Simulation summary

Formula	Symmetry	Case	Functional	Remark	ω_max(Γ) [1/cm]
Ge2S3Se	P3m1	on the lattice of Sn2S3Se	MACE-MPA-0+D3(BJ) (machine-learned potential)	without LO-TO splitting	292